DFT results

Ba3SrNb2O9 in P-3m1 by r²SCAN => a-axis length 5.958 Å, unit cell dimension c 7.656 Å, crystallographic density D_x 5.851 g cm⁻³, average distance from each atom to its closest neighbor 2.173 Å, average distance between Nb and its 3 nearest neighbours 1.894 Å
Si6GeCSn4 in Pm, aluminum atom occupying a silicon lattice site (Al_Si) (site 2 of 6), dopant: Al, 16.7% by r²SCAN => a-axis length 5.792 Å, unit cell dimension b 3.595 Å, unit cell dimension c 12.81 Å, doped-site bond distance d_avg, averaged over the 4 nearest neighbours 2.483 Å, change in average atomic volume -0.174 %
Ga3Al3P2As4 in P3m1, magnesium atom occupying an aluminum lattice site (Mg_Al) (next to 1 As and 3 P), 1 of 9 replaced by GGA-PBEsol => a-axis length 3.951 Å, unit cell dimension c 19.63 Å, doped-site bond distance d_avg, averaged over the 4 nearest neighbours 2.528 Å, change in average atomic volume 0.830 %
Zr3CN, (0001) slab, around 10 Å in thickness by GGA-PBEsol => a-axis length 5.652 Å, average distance from each atom to its closest neighbor 2.188 Å, thickness between the outermost atoms 9.103 Å
Cu3TaS2Te2 in Cmm2 by GGA-PBE => a-axis length 8.022 Å, unit cell dimension b 8.402 Å, unit cell dimension c 5.760 Å, crystallographic density D_x 5.910 g cm⁻³, average distance from each atom to its closest neighbor 2.417 Å, average distance between Cu and its 6 nearest neighbours 2.638 Å
ordered SnS1.5Se0.5 in Imm2, tellurium atom occupying a selenium lattice site (Te_Se), 1 of 4 replaced by GGA-PBE => a-axis length 7.539 Å, unit cell dimension b 7.690 Å, unit cell dimension c 10.69 Å, doped-site bond distance d_avg, averaged over the 3 nearest neighbours 2.907 Å, change in average atomic volume 1.780 %
ordered Mg0.5Zn0.5O in P3m1, copper atom occupying a zinc lattice site (Cu_Zn) (site 1 of 2), dopant: Cu, 12.5% by GGA-PBEsol => a-axis length 3.262 Å, unit cell dimension c 10.28 Å, doped-site bond distance d_avg, averaged over the 4 nearest neighbours 1.983 Å, change in average atomic volume -0.195 %
BaHfNi4Al6 in P6/mmm, platinum atom occupying a nickel lattice site (Pt_Ni) (site 1 of 2), 1 of 12 replaced by GGA-PBEsol => a-axis length 5.289 Å, unit cell dimension c 7.964 Å, doped-site bond distance d_avg, averaged over the 6 nearest neighbours 2.599 Å, change in average atomic volume 1.082 %
WMoS2Se2 in Pm, chlorine atom occupying a selenium lattice site (Cl_Se) (site 1 of 4), dopant: Cl, 12.5% by r2SCAN+D3(BJ) => a-axis length 5.583 Å, unit cell dimension b 3.221 Å, unit cell dimension c 12.67 Å, doped-site bond distance d_avg, averaged over the 3 nearest neighbours 2.514 Å, change in average atomic volume -1.065 %
GaAlNAs in P3m1 by GGA-PBE => a-axis length 3.616 Å, unit cell dimension c 6.028 Å
Ga6P3As2Sb in P3m1 by GGA-PBE => a-axis length 4.033 Å, unit cell dimension c 19.81 Å
GeSiN2O in Cm, fluorine atom occupying an oxygen lattice site (F_O) (next to 2 Ge), 1 of 6 replaced by GGA-PBE => a-axis length 5.694 Å, unit cell dimension b 9.315 Å, unit cell dimension c 5.059 Å, doped-site bond distance d_avg, averaged over the 2 nearest neighbours 1.992 Å, change in average atomic volume 1.595 %
ordered W0.5Mo0.5O3 in P4mm, nitrogen atom occupying an oxygen lattice site (N_O) (next to 1 Mo), 1 of 24 replaced by GGA-PBEsol => a-axis length 5.320 Å, unit cell dimension c 3.955 Å, avg. dopant–NN distance 1.711 Å, change in average atomic volume 0.362 %
scheelite SrWO4 in I41/a by r²SCAN => a-axis length 5.445 Å, unit cell dimension c 11.94 Å, crystallographic density D_x 6.292 g cm⁻³, average distance from each atom to its closest neighbor 1.926 Å, shortest interatomic distance 1.796 Å; vs observed: a = 5.4 Å (tetragonal), density 6.354 g/cm³ (scheelite)
BAs in P3m1 by rev-vdW-DF2 => a-axis length 3.388 Å, unit cell dimension c 7.372 Å, crystallographic density D_x 3.885 g cm⁻³, average distance from each atom to its closest neighbor 1.956 Å, avg. interlayer spacing 3.686 Å; vs observed: BAs (zincblende, F-43m): density 5.22 g/cm³ (300 K)
cobalt, (0001) slab, around 10 Å in thickness by GGA-PBE => a-axis length 2.488 Å, average distance from each atom to its closest neighbor 2.446 Å, thickness between the outermost atoms 8.030 Å
ordered W0.5Mo0.5O2, two-dimensional (2D) nanosheet by GGA-PBEsol => a-axis length 2.803 Å, unit cell dimension b 4.855 Å, thickness between the outermost atoms 2.445 Å
Li2MnCoAs2 in P-4m2 by GGA-PBE (remark: doubtful) => a-axis length 3.817 Å, unit cell dimension c 6.255 Å, crystallographic density D_x 5.057 g cm⁻³, average distance from each atom to its closest neighbor 2.502 Å, shortest interatomic distance 2.409 Å
GeBi2Sb2Te7 in P3m1 by rev-vdW-DF2 => a-axis length 4.349 Å, unit cell dimension c 23.68 Å
La2CoIn8 in P4/mmm, Pb substituting for In (site 3 of 3), 12.5% Pb by r²SCAN => a-axis length 4.687 Å, unit cell dimension c 12.62 Å, doped-site bond distance d_avg, averaged over the 12 nearest neighbours 3.392 Å, change in average atomic volume 1.765 %
ScGaAlInO6 in R3, Cd substituting for Al, 1 in 4 by LDA => a-axis length 5.160 Å, unit cell dimension c 13.76 Å, doped-site bond distance d_avg, averaged over the 6 nearest neighbours 2.179 Å, change in average atomic volume 3.010 %
Zr2NbN3 in P-3m1 by GGA-PBEsol => a-axis length 3.183 Å, unit cell dimension c 7.750 Å, crystallographic density D_x 7.749 g cm⁻³, average distance from each atom to its closest neighbor 2.237 Å, shortest interatomic distance 2.216 Å
Sn4SSeTe2 in P-1 by GGA-PBEsol => a-axis length 4.298 Å, unit cell dimension b 7.395 Å, unit cell dimension c 7.436 Å, crystallographic density D_x 6.271 g cm⁻³, average distance from each atom to its closest neighbor 2.969 Å, average distance between Sn and its 6 nearest neighbours 3.034 Å
LaAg2 in Imma, magnesium atom occupying a silver lattice site (Mg_Ag), 1 of 16 replaced by GGA-PBEsol => a-axis length 4.798 Å, unit cell dimension b 7.152 Å, unit cell dimension c 8.182 Å, doped-site bond distance d_avg, averaged over the 10 nearest neighbours 3.148 Å, change in average atomic volume 0.607 %